DFT results

Within r²SCAN, Mg4AgAu5InHg [P2/m, no. 10] is found to have a volume of 18.3 Å³ per atom.
Within HSE12s+SOC, the (11-20) surface of RbNaHg2Br6 [R-3] (14.2 Å film) (remark: doubtful: the cells may differ in a second way, such as a distortion that only some of them made, so their differences needn't come from the stated change) is found to have an ionization potential of 7.63 eV.
Within LAK, the neutral C self-interstitial (C_i) in Nb2WCrC2 [P4mm, no. 99] (24-atom cell, from the pure elements) (remark: doubtful: it includes the strain energy of another functional's geometry) is found to have a defect formation energy of 1.66 eV.
Within PBEsol, a Be substitutional on Co (Be_Co) in fct CoPt (1 in 16) is found to have a density of states within about 0.4 eV of the Fermi level of 1.137 states/eV per atom, a spin polarisation near the Fermi level of -53.20 %, a net spin moment of the cell of 33.32 μB and a largest spin moment on one atom of 1.919 μB.